Computed values

According to DFT-LDA, TaSnS4 [P2/m] has a near-Fermi-level density of states (DOS, window half-width ≈ 0.2 eV) of 0.408 states/eV per atom. According to r²SCAN, the (100) surface of Ta3B2 [P4/mbm] (9.3 Å film) has a near-Fermi-level density of states (DOS, window half-width ≈ 0.2 eV) of 0.478 states/eV per atom. According to GGA-PBEsol, the (112̄0) surface plane of NiAs-type IrSn (4.0 Å film) (remark: doubtful) has a near-Fermi-level density of states (DOS, window half-width ≈ 0.2 eV) of 0.987 states/eV per atom. At the r²SCAN level, a (100) slab of indium antimonide (about 12 Å thick) shows a near-Fermi-level density of states (DOS, window half-width ≈ 0.2 eV) of 0.319 states/eV per atom. At the GGA-PBE level, delafossite PdCoO₂ [R3̄m, rhombohedral] (remark: doubtful) shows a near-Fermi-level density of states (DOS, window half-width ≈ 0.2 eV) of 0.178 states/eV per atom and an average band velocity magnitude at EF of 4.844 10⁵ m/s. According to rev-vdW-DF2, the (100) surface of YPt2Si2 [P4/nmm] (8.4 Å film) (remark: doubtful) has a near-Fermi-level density of states (DOS, window half-width ≈ 0.2 eV) of 0.343 states/eV per atom. At the GGA-PBEsol level, the (0001) surface plane of corundum vanadium(III) oxide (4.7 Å film) shows a near-Fermi-level density of states (DOS, window half-width ≈ 0.2 eV) of 0.722 states/eV per atom and a spin polarisation near the Fermi level of 65.45 %. According to GGA-PBE, the (100) surface plane of titanium platinum silicide (TiPtSi₂) [Pmn2₁, orthorhombic] (4.0 Å film) has a near-Fermi-level density of states (DOS, window half-width ≈ 0.2 eV) of 0.569 states/eV per atom. At the GGA-PBE level, a (001) slab of niobium monocarbide (about 9 Å thick, with Hf for the outermost Nb) shows a near-Fermi-level density of states (DOS, window half-width ≈ 0.2 eV) of 0.269 states/eV per atom. At the GGA-PBE level, a (001) slab of nickel germanide (about 12 Å thick, with Si for the outermost Ge) shows a near-Fermi-level density of states (DOS, window half-width ≈ 0.2 eV) of 0.424 states/eV per atom. At the GGA-PBE level, a (0001) slab of cobalt (about 14 Å thick) shows a near-Fermi-level density of states (DOS, window half-width ≈ 0.2 eV) of 0.906 states/eV per atom, a spin polarisation near the Fermi level of -66.09 % and a largest atomic spin magnetic moment of 1.693 μ_B. At the PW91 level, the (111) surface plane of L12 Fe₃Pt (8.5 Å film) shows a near-Fermi-level density of states (DOS, window half-width ≈ 0.2 eV) of 1.159 states/eV per atom, a spin polarisation near the Fermi level of -71.24 % and a largest atomic spin magnetic moment of 2.901 μ_B. According to revPBE, the (112̄0) surface plane of titanium cobalt copper antimonide (Ti₂CoCuSb₂) [R3m, rhombohedral] (4.2 Å film) has a near-Fermi-level density of states (DOS, window half-width ≈ 0.2 eV) of 1.537 states/eV per atom. At the GGA-PBE level, the (110) surface plane of B2 MgLa (8.4 Å film) shows a near-Fermi-level density of states (DOS, window half-width ≈ 0.2 eV) of 1.094 states/eV per atom. At the GGA-PBEsol level, the (001) surface plane of MnP-type platinum silicide (5.9 Å film) shows a near-Fermi-level density of states (DOS, window half-width ≈ 0.2 eV) of 0.523 states/eV per atom. According to GGA-PBE, Lu₂Al₂GeSi [Imm2, orthorhombic] has a near-Fermi-level density of states (DOS, window half-width ≈ 0.2 eV) of 0.197 states/eV per atom. At the DFT-LDA level, an isolated sheet of TaAsBr [R3m, rhombohedral] (3 layers) shows a near-Fermi-level density of states (DOS, window half-width ≈ 0.2 eV) of 0.993 states/eV per atom. According to r²SCAN, the (100) surface plane of W-Mo compound WMo₅ [P2/m, monoclinic] (10.8 Å film) has a near-Fermi-level density of states (DOS, window half-width ≈ 0.2 eV) of 0.585 states/eV per atom. According to r²SCAN, the (001) surface plane of titanium nitride (8.5 Å film) has a near-Fermi-level density of states (DOS, window half-width ≈ 0.2 eV) of 0.511 states/eV per atom. At the GGA-PBEsol level, the (100) surface plane of gallium bismuthide [P4/nmm, tetragonal] (7.0 Å film) shows a near-Fermi-level density of states (DOS, window half-width ≈ 0.2 eV) of 0.544 states/eV per atom. At the GGA-PBEsol level, a (110) slab of cesium (about 8 Å thick, with Ba for the outermost Cs) shows a near-Fermi-level density of states (DOS, window half-width ≈ 0.2 eV) of 1.926 states/eV per atom. At the optB88-vdW level, PdTe2 [P-3m1] shows a near-Fermi-level density of states (DOS, window half-width ≈ 0.2 eV) of 0.481 states/eV per atom. According to r²SCAN, the W-Mo compound W₃Mo₄ [C2/m, monoclinic] has a near-Fermi-level density of states (DOS, window half-width ≈ 0.2 eV) of 0.505 states/eV per atom. At the GGA-PBEsol level, the (001) surface plane of aluminum (6.0 Å film) (remark: doubtful) shows a near-Fermi-level density of states (DOS, window half-width ≈ 0.2 eV) of 0.370 states/eV per atom. At the DFT-LDA level, the (112̄0) surface plane of cadmium nickel oxide (CdNiO₂) [P3m1, trigonal] (8.1 Å film) shows a near-Fermi-level density of states (DOS, window half-width ≈ 0.2 eV) of 0.594 states/eV per atom, a spin polarisation near the Fermi level of -63.33 % and a largest atomic spin magnetic moment of 1.400 μ_B. At the rSCAN level, the (100) surface plane of ZrTiGe₂Si₂ [C2, monoclinic] (4.4 Å film) shows a near-Fermi-level density of states (DOS, window half-width ≈ 0.2 eV) of 0.387 states/eV per atom. At the r²SCAN level, the (100) surface plane of LaGeSi [I4̄m2, tetragonal] (6.4 Å film) shows a near-Fermi-level density of states (DOS, window half-width ≈ 0.2 eV) of 0.517 states/eV per atom. According to GGA-PBEsol, the (110) surface plane of vanadium tungsten silicide (VWSi₄) [C2/m, monoclinic] (11.7 Å film) has a near-Fermi-level density of states (DOS, window half-width ≈ 0.2 eV) of 0.503 states/eV per atom. According to RPBE, the (112̄0) surface plane of molybdenum titanium carbide (MoTiC₂) [P6̄m2, hexagonal] (3.6 Å film) has a near-Fermi-level density of states (DOS, window half-width ≈ 0.2 eV) of 0.652 states/eV per atom. At the GGA-PBEsol level, the (101̄0) surface plane of Bi-Pd compound BiPd [P6₃/mmc, hexagonal] (11.1 Å film) shows a near-Fermi-level density of states (DOS, window half-width ≈ 0.2 eV) of 0.628 states/eV per atom. According to DFT-LDA, an isolated sheet of zirconium ditelluride [P3̄m1, trigonal] (2 layers) has a near-Fermi-level density of states (DOS, window half-width ≈ 0.2 eV) of 0.322 states/eV per atom. According to GGA-PBEsol, the (110) surface plane of rutile rhodium dioxide (6.3 Å film) has a near-Fermi-level density of states (DOS, window half-width ≈ 0.2 eV) of 0.794 states/eV per atom.